Simulation summary

1. Co2Cu3NiAl6 (space group Pm), +1.5% uniaxial strain along [001]: PBEsol DOS within ~0.4 eV of E_F 0.387 states/eV per atom, strain energy E_s 1.542 meV atom⁻¹, uniaxial tensile stress (negative in compression) 2.966 GPa
2. Ta2NbSe4 (space group Pm, monoclinic), using the Ta2NbTe4 cell parameters: optPBE-vdW DOS within ~0.4 eV of E_F 0.627 states/eV per atom